First-principles data

We ran r2SCAN on r2SCAN+rVV10 geometries on the reaction Si-O + H2S → Si-SH + H-O of one molecule with one Si-O bond in amorphous SiO2 (at one 1.61 Å bond picked as typical, with the attacked Si bonded to 4 O, and the leaving O to 2 Si at an angle of 158° to the bond) (remark: barely checked against measurements; a learned potential made the glass; probably about 0.2 eV too low, to judge by coupled cluster on molecules) and found that its transition-state energy (relative to the free gas and the empty glass) is 2.35 eV and its activation barrier (from the molecule's lowest state beside the bond) is 2.42 eV.